Task: estimate the PBEsol+DMFT result for orthorhombic AgPdO$_2$ (space group Pmmm, orthorhombic).
Answer: largest persistent d-electron local moment in the paramagnet 0.009 μ_B, max. instantaneous d moment 0.869 μ_B and quasiparticle mass enhancement factor m*/m$_b$ 1.016

Task: estimate the HSEsol result for cubic ZnNiRhSc (space group F$\bar{4}$3m, cubic).
Answer: atomic volume 13.8 Å3/atom

Q: What does r2SCAN give for orthorhombic Al$_2$InSc$_3$N$_6$ (space group Pmmm, orthorhombic)?
A: The m$_h$* (harmonic average over directions) is 0.400 m0.

Task: estimate the MACE-MPA-0 (machine-learned potential) result for Ca4Nb2S9 (space group P63/m).
Answer: atomic volume 24.8 Å3/atom

Task: estimate the HSE06 result for tetragonal SbTe (space group I4/mmm, tetragonal) (remark: without LO-TO splitting).
Answer: top zone-centre optical mode 151 1/cm

Task: estimate the r2SCAN result for ZrRhPdAu (space group Pmmm) (-1.6% uniaxial strain along [010]).
Answer: largest Zr–ligand distance in the first coordination shell 2.904 angstrom and mean transverse normal strain 0.590 %

Q: What does WC give for PdNi2Ga (space group P4/mmm)?
A: The density of states within about 0.2 eV of the Fermi energy is 0.902 states/eV per atom, the average v$_F$ is 2.563 10⁵ m/s, the degree of spin polarisation around E$_F$ is -43.97 % and the largest local spin magnetic moment μ$_{spin}$ is 0.354 μ_B.

Task: estimate the GW (G0W0@PBEsol) result for monoclinic PbHfSr$_4$O$_8$ (space group P2/m, monoclinic) (+6.75% shear, axes [001] and [010]).
Answer: calculated E$_{gap}$ 3.02 eV

Task: estimate the LDA result for tetragonal YLaO$_2$H$_2$ (space group P$\bar{4}$m2, tetragonal).
Answer: atomic volume 13.0 Å3/atom

Task: estimate the BEEF-vdW result for trigonal Bi$_6$Ga$_5$In (space group P3m1, trigonal).
Answer: atomic volume 35.8 Å3/atom

Task: estimate the RPA@r²SCAN result for tetragonal InCuNi$_2$ (space group I4/mmm, tetragonal).
Answer: ΔH$_f$ -0.10 eV per atom

Task: estimate the rVV10 result for rhombohedral Cu$_2$TeBr$_6$ (space group R$\bar{3}$, rhombohedral) (under uniaxial strain of +1.2% in the [1$\bar{1}$00] direction).
Answer: softest optical mode frequency at q = 0 (negative if unstable) 41.86 1/cm

Q: What does PBEsol give for orthorhombic ZnBeTe$_2$ (space group Pmn2$_1$, orthorhombic) (remark: without LO-TO splitting)?
A: The top zone-centre optical mode is 488 1/cm.

Task: estimate the PET-OMat-S (machine-learned potential) result for orthorhombic Lu$_2$S$_2$Te (space group Immm, orthorhombic).
Answer: atomic volume 28.4 Å3/atom

Task: estimate the r2SCAN result for orthorhombic AgTi (space group Pmma, orthorhombic).
Answer: magnetic moment per atom 0.68 μB per atom

Q: What does HSEsol give for TiN (space group R3m)?
A: The density of states within about 0.2 eV of the Fermi energy is 0.105 states/eV per atom.

Task: estimate the HISS result for tetragonal PbSnZn$_2$Sb$_4$ (space group I$\bar{4}$, tetragonal).
Answer: alloy formation enthalpy from the I$\bar{4}$2d parent compounds ZnSnSb$_2$ and ZnPbSb$_2$ 0.731 meV/atom

Task: estimate the SevenNet-l3i5 (machine-learned potential) result for Mg3Ru2Ag (space group P4/mmm).
Answer: G$_{VRH}$ 31.11 GPa, Young's modulus (Voigt–Reuss–Hill average) 84.27 GPa, C11 113.8 GPa, C12 87.84 GPa, C13 75.54 GPa and C33 169.4 GPa

Q: What does TM give for tetragonal Co$_3$PtGe$_2$ (space group P4mm, tetragonal)?
A: The density of states within about 0.4 eV of the Fermi energy is 0.876 states/eV per atom, the degree of spin polarisation around E$_F$ is -59.22 % and the largest local spin magnetic moment μ$_{spin}$ is 1.455 μ_B.

Q: What does PET-OMat-S (machine-learned potential) give for tetragonal GaFeMn (space group I4mm, tetragonal)?
A: The G$_{VRH}$ is 48.22 GPa, the Young's modulus (Voigt–Reuss–Hill average) is 126.1 GPa, the C11 is 126.2 GPa, the C12 is 93.63 GPa, the C13 is 95.10 GPa and the C33 is 172.7 GPa.

Q: What does rVV10 give for rhombohedral Si$_3$Te$_4$ (space group R$\bar{3}$m, rhombohedral) (remark: without LO-TO splitting)?
A: The top zone-centre optical mode is 292 1/cm.

Task: estimate the AM05 result for hexagonal InCu$_2$Au$_3$ (space group P$\bar{6}$m2, hexagonal) (remark: doubtful).
Answer: density of states within about 0.2 eV of the Fermi energy 0.256 states/eV per atom

Task: estimate the PBEsol+DMFT result for tetragonal ZnAu$_2$Ti (space group P4/mmm, tetragonal) (in the ScAu$_2$Zn lattice).
Answer: calculated E$_{gap}$ 0.00 eV

Task: estimate the r²SCAN+rVV10 result for trigonal Nb$_3$TiS$_5$Se$_3$ (space group P3m1, trigonal).
Answer: softest optical mode frequency at q = 0 (negative if unstable) 16.43 1/cm